Simulation summary

formula, symmetry, case, method, remark, result
δ-niobium nitride, -, Sn in dilute solid solution, DFT (r2SCAN), it replaces Nb; with a chemical potential of -0.69 eV for the replaced atom, E_sol relative to the pure solute element 3.30 eV
ScSbSe, P4/nmm, Cu in dilute solid solution, DFT (r2SCAN), it replaces Sc; with a chemical potential of -2.24 eV for the replaced atom, E_sol relative to the pure solute element 0.52 eV
Zr3Ge, P42/n, dilute Ti solute, DFT (r2SCAN), it replaces Zr; with a chemical potential of 0.0 eV for the replaced atom, E_sol relative to the pure solute element 0.20 eV
V₃TiN₄, Pm-3m, Ir in dilute solid solution, DFT (r2SCAN), it replaces V; with a chemical potential of -1.68 eV for the replaced atom, E_sol relative to the pure solute element 3.45 eV
AlHf₃N, Cmcm, Bi in dilute solid solution, DFT (r2SCAN), it replaces Al; with a chemical potential of -1.05 eV for the replaced atom, E_sol relative to the pure solute element -0.08 eV
Ti₇Ga₂O₆, C2/m, Cu in dilute solid solution, DFT (r2SCAN), it replaces Ga; with a chemical potential of -0.45 eV for the replaced atom, E_sol relative to the pure solute element 0.46 eV
HfCrP, Pnma, dilute Cu solute, DFT (r2SCAN), it replaces P; with a chemical potential of -2.32 eV for the replaced atom, E_sol relative to the pure solute element 0.58 eV
PdCo, Cmcm, Si in dilute solid solution, DFT (r2SCAN), it replaces Co; with a chemical potential of 0.0 eV for the replaced atom, E_sol relative to the pure solute element -1.14 eV
Pt₃NiSi₄, P2₁/m, Ir in dilute solid solution, DFT (r2SCAN), it replaces Ni; with a chemical potential of -0.9 eV for the replaced atom, E_sol relative to the pure solute element -1.78 eV
Y₄C₅, Pbam, Si in dilute solid solution, DFT (r2SCAN), it replaces C; with a chemical potential of -0.58 eV for the replaced atom, E_sol relative to the pure solute element 0.07 eV
TaAs (tantalum arsenide), I4₁md, Y in dilute solid solution, DFT (r2SCAN), it replaces Ta; with a chemical potential of -0.93 eV for the replaced atom, E_sol relative to the pure solute element -1.04 eV
ScPdGe, P-62m, dilute P solute, DFT (r2SCAN), it replaces Ge; with a chemical potential of -1.11 eV for the replaced atom, E_sol relative to the pure solute element -2.18 eV
Al₇Cu₂Co, P4/mnc, Sc in dilute solid solution, DFT (r2SCAN), it replaces Al; with a chemical potential of -0.07 eV for the replaced atom, E_sol relative to the pure solute element -0.54 eV
Ti₃Te₄, C2/m, Pt in dilute solid solution, r²SCAN+rVV10, it replaces Te; with a chemical potential of -1.14 eV for the replaced atom, E_sol relative to the pure solute element 0.28 eV
MnHfSb₂, P-3m1, W in dilute solid solution, DFT (r2SCAN), it replaces Mn; with a chemical potential of -0.35 eV for the replaced atom, E_sol relative to the pure solute element 1.68 eV
Al₅Rh₂, P6₃/mmc, Mn in dilute solid solution, DFT (r2SCAN), it replaces Rh; with a chemical potential of -2.72 eV for the replaced atom, E_sol relative to the pure solute element -0.37 eV
U2Co21B6, Fm-3m, dilute Cu solute, DFT (r2SCAN), it replaces Co; with a chemical potential of 0.0 eV for the replaced atom, E_sol relative to the pure solute element 0.06 eV
V₃CP, Cmcm, Si in dilute solid solution, DFT (r2SCAN), it replaces P; with a chemical potential of -1.99 eV for the replaced atom, E_sol relative to the pure solute element -1.11 eV
C15 LaNi2, Fd-3m, dilute Si solute, DFT (r2SCAN), it replaces Ni; with a chemical potential of -0.3 eV for the replaced atom, E_sol relative to the pure solute element -1.01 eV
InCo₂Zr₂, P4/mbm, Al in dilute solid solution, DFT (r2SCAN), it replaces Co; with a chemical potential of -0.11 eV for the replaced atom, E_sol relative to the pure solute element -0.55 eV
CrB₄ (chromium tetraboride), Pnnm, Cu in dilute solid solution, DFT (r2SCAN), it replaces Cr; with a chemical potential of -1.36 eV for the replaced atom, E_sol relative to the pure solute element 2.77 eV
black phosphorus, -, Al in dilute solid solution, r²SCAN+rVV10, it replaces P, E_sol relative to the pure solute element 0.33 eV; ΔH_soln (at solute saturation) 1.79 eV; volume change 2.8 Å³ per solute atom
CoFe2Se4, C2/m, dilute Mo solute, DFT (r2SCAN), it replaces Fe; with a chemical potential of -0.56 eV for the replaced atom, E_sol relative to the pure solute element -0.91 eV
PtTe, R-3m, P in dilute solid solution, r²SCAN+rVV10, it replaces Te; with a chemical potential of -0.73 eV for the replaced atom, E_sol relative to the pure solute element -0.43 eV